Formula  Case  Method  Remark  Result
an extra N atom in amorphous Ti37Al27C36  mean over cells  DFT-r2SCAN  not checked against measurements; the glass itself settled at a site, which makes this unsure; a learned potential made the glass  zero-point correction to the solution energy at the most stable site (from N2 gas) 0.01 eV; zero-point correction to the activation energy of diffusion -0.02 eV
additional H atom in a-Ti37Al27C36  average over simulation cells  DFT-r2SCAN  not checked against measurements; a learned potential made the glass  zero-point correction to the solution energy at the most stable site (from H2 gas) 0.06 eV; zero-point correction to the activation energy of permeation (from H2 gas) 0.02 eV; zero-point correction to the activation energy of diffusion -0.04 eV